Computed values

HSEsol predicts that Sb_{Ta} in orthorhombic Ta₂O₅ (Pmmn) (dopant: Sb, 6.25%) has a theoretical maximum bandgap in the neighbourhood of the Fermi energy of 3.697 eV and a theoretical E_LUMO − E_HOMO of 3.697 eV. As measured, undoped Ta2O5 (phase not stated) has a band gap of 4.0 eV. r²SCAN gives triclinic Nb₃TaTi (P1̄) an a-axis length of 4.616 Å, a unit cell dimension b of 5.768 Å and a c of 7.338 Å. GGA-PBEsol gives Ir substituting for Bi in Bi2Ge3O9 (P63/m) (1 in 4) a substitution energy E_sub of 4.87 eV. LDA gives Hf10NiPd (C2/m) a DOS near EF (about ±0.4 eV) of 1.153 states/eV per atom.